First-principles data

Task: estimate the r²SCAN+rVV10 result for a free-standing HfO2 slab (parent phase: polar orthorhombic Pca21, orientation: (001), cation layers: 2) (bulk P ∥ c, clean slab, +/− faces set by P as cut) (remark: not checked against measurements; the film left that phase as it relaxed, and what it became depends on the search).
Answer: excess stress per surface in the direction of the 5.01 Å cell edge (positive values tensile) 0.61 N/m, surface excess stress per side of the slab, at right angles to the 5.01 Å cell axis (negative if compressive) 1.43 N/m and magnitude of the excess shear stress per face along the 5.01 Å cell edge 5.04 N/m